Within r²SCAN+rVV10 with HSE06 band edges, a film of rhombohedral BiI3 (0001) on cubic C (111) is found to have a hole barrier from BiI3 into C of 0.426 eV and an electron barrier from C into BiI3 of -2.88 eV.

Within r²SCAN+rVV10 with HSE06 band edges, P-43n Ag3PO4(100) on I-42d MgGeP2(001) is found to have a hole barrier from Ag3PO4 into MgGeP2 of -0.210 eV and an electron barrier from MgGeP2 into Ag3PO4 of -0.526 eV.